ordered Ge0.125Si0.875 [R3m], -3% biaxial strain in the (0001) plane by LDA => strain normal to the (0001) plane 1.432 %
BeZnSeTe [P3m1], -3% biaxial strain in the (0001) plane by PBEsol => strain normal to the (0001) plane 1.478 %